r²SCAN predicts that the 193Ir Mössbauer effect in CaIr₂GaAs [P4/nmm] has a mean isomer shift against Ir metal of -0.08 mm/s.
r²SCAN predicts that the 193Ir Mössbauer effect in RhIr₃Ge₄ [Pm] has a mean isomer shift against Ir metal of -0.63 mm/s.
r²SCAN gives the 193Ir Mössbauer spectrum of CaLaMg4Ir2 [Amm2] a mean isomer shift against Ir metal of 1.73 mm/s.
r²SCAN predicts that the 193Ir Mössbauer effect in Ir₃Zn₇ [C2/m] has a mean isomer shift against Ir metal of -0.99 mm/s.
r²SCAN gives the 193Ir Mössbauer effect in NiIr₅ [Amm2] a mean isomer shift against Ir metal of 0.15 mm/s.
r²SCAN predicts that the 193Ir Mössbauer effect in CoRu₃Ir₁₂ [P4/mmm] has a mean isomer shift against Ir metal of 0.42 mm/s.
r²SCAN predicts that the 193Ir Mössbauer effect in YIr₅Si₂ [Immm] has a mean isomer shift against Ir metal of 0.04 mm/s.
r²SCAN predicts that the 193Ir Mössbauer effect in Sc₂Ir₃Ga₅ [Cmc2₁] has a mean isomer shift against Ir metal of 0.92 mm/s.